Calculated properties

Task: estimate the r2SCAN+U result for Sr3MnTi2O9 (space group P-3m1).
Answer: E_f -3.16 eV per atom

Q: What does r2SCAN give for SrLaAl3O7 (space group Cmm2)?
A: The highest phonon frequency ω_max is 960 cm⁻¹, the frequency of the highest longitudinal optical (LO) mode at the Γ point is 960 cm⁻¹, the DOS-weighted average phonon frequency ωav is 410 cm⁻¹, the θD (from mean phonon frequency) is 786 K, the width of the widest forbidden frequency range between phonon bands is 61 cm⁻¹ and the ZPE is 76.2 meV per atom.

Q: What does r2SCAN give for ZnCaBaS3 (space group Cmcm, orthorhombic) (remark: without LO-TO splitting)?
A: The maximum zone-center phonon frequency (no LO-TO splitting) is 322 cm⁻¹.

Q: What does r2SCAN+rVV10 and r2SCAN give for silicon monoselenide (space group Cmc21, orthorhombic)?
A: The vibrational frequency with the highest IR intensity is 363 cm⁻¹, the IR intensity of the most intense mode is 252 km/mol, the total infrared intensity is 303 km/mol and the highest infrared-active longitudinal optical mode frequency is 528 cm⁻¹.